DFT results

Formula; Symmetry; Case; Theory; Result
hexagonal ZrTiPt₆; P6₃/mmc; Sc-for-Ti substitution, on 1 of 4 sublattice sites; PBEsol; density of states N(E) averaged over approximately EF ± 0.4 eV 0.366 states/eV per atom
tetragonal WCu; P4/mmm; at a (001) biaxial strain of -3%; PBEsol; density of states N(E) averaged over approximately EF ± 0.4 eV 0.597 states/eV per atom
VNbO4; P21/c; neutral O vacancy (next to 1 Nb and 2 V), 36-atom cell; PBEsol; "density of states N(E) averaged over approximately EF ± 0.4 eV 0.458 states/eV per atom; degree of spin polarisation around EF 49.35 %; cell spin magnetic moment 13.44 Bohr magnetons; largest local magnetic moment (spin contribution) 1.357 Bohr magnetons"
monoclinic WMoSi₄; C2/m; neutral Si vacancy (next to 3 Mo, 5 Si and 2 W), 36-atom supercell; WC; density of states N(E) averaged over approximately EF ± 0.4 eV 0.299 states/eV per atom